1. rhombohedral La2O3 (lanthanum(III) oxide) (R-3c, rhombohedral), (0001) slab, film 5.1 angstroms in thickness: PBEsol ionization potential 3.41 eV
2. (010)-oriented orthorhombic Nb4Ni surface (Fmmm, orthorhombic), film 4.3 angstroms in thickness: r2SCAN work function 4.31 eV
3. trigonal HgSbP (P3m1, trigonal): PBEsol density of states within about 0.4 eV of the Fermi level 0.320 states/eV per atom
4. Fe14CoPt (Pm-3m), neutral Fe vacancy (site 1 of 3), 32-atom cell: GAM density of states within about 0.4 eV of the Fermi level 0.718 states/eV per atom, spin polarisation near the Fermi level -63.74 %, net spin moment of the cell 78.98 μB, largest spin moment on one atom 2.898 μB
5. hexagonal Ti5Ge3N (P63/mcm, hexagonal), neutral Ti vacancy (V_Ti) (8-fold site), 36-atom supercell: r2SCAN density of states within about 0.4 eV of the Fermi level 0.590 states/eV per atom
6. rhombohedral WSTe (R3m, rhombohedral), sheet, 2-layer stack: rVV10 hole mass (harmonic mean over directions) 0.449 m_e
7. triclinic ZrTa2AlC4 (P1, triclinic): PBEsol energy of formation -0.47 eV per atom
8. (110)-oriented tetragonal TaPd5Al4 surface (P4/mmm, tetragonal), film 4.2 angstroms in thickness: HSE06 (remark: doubtful) work function 4.53 eV
9. Rh3Bi2S2 (R-3m), Mn substituting for Rh, 1 in 12: PBEsol density of states within about 0.4 eV of the Fermi level 0.511 states/eV per atom, spin polarisation near the Fermi level -3.46 %, largest spin moment on one atom 2.940 μB
10. Ta5W4Cu (P4/mmm), (110) surface, 4.5 Å film: PET-MAD-S 1.6 (machine-learned potential) surface energy 2.92 J/m²
11. (110)-oriented tetragonal Ta3V2C5 surface (I4/mmm, tetragonal), film 4.3 angstroms in thickness: r2SCAN mean distance to the nearest neighbour 2.073 Å, distance between the film's outermost nuclei 2.212 Å, shortest distance between two atoms 2.022 Å
12. RuCuO4, (010) film, t_film ≈ 9 Å, surface ∥ parent {100}_tet, N replacing the outermost O: PBEsol calculated band gap 0.00 eV
13. (001)-oriented monoclinic SrAg2Te2 surface (C2/c, monoclinic), film 10.1 angstroms in thickness: r2SCAN+D3(BJ)-ATM ionization potential 4.94 eV
14. (100)-oriented monoclinic VTaC2 surface (C2/m, monoclinic), film 19.4 angstroms in thickness: HSE06 density of states within about 0.2 eV of the Fermi level 0.298 states/eV per atom
15. wurtzite-stannite MgCu2SiSe4, Rh substituting for Si (Rh_Si), 1 of 4 replaced: PBEsol substitution energy 1.92 eV
16. (110)-oriented tetragonal Co4AgAl5 surface (P4/mmm, tetragonal), film 4.0 angstroms in thickness: SG4 density of states within about 0.2 eV of the Fermi level 1.195 states/eV per atom